Computed values

| formula | functional | remark | ideal work of separation [J m-2] |
|---|---|---|---|
| asymmetric Σ3 (11-1)/(-1-15) tilt boundary about [1-10] in face-centred cubic silver | DFT-r2SCAN | not checked against measurements; a lower structure may exist; may depend on the cell's size; the boundary is a wide layer | 1.57 |